At the PBEsol ΔSCF on r2SCAN+rVV10 geometries level, a surface Al atom (bonded to 5 O; 4.1 Å below the adsorbate-free surface's top heavy atom) beside the adsorbed product of the step O-H* + SiH(NMe2)3 → O-SiH(NMe2)2* + HNMe2 on chlorinated α-Al2O3(0001) surface with 5.1 nm⁻² terminal Cl and 5.1 nm⁻² bridging OH (adsorption density 0.73 nm⁻²) (remark: its lab check passed, but had no case like this; its calibration, in a metal, may not carry over; the product may have lower forms) shows an Al 2p3/2 core-level binding energy (CLBE, from the surface's pre-adsorption vacuum level, aligned to one measured peak) of 81.09 eV.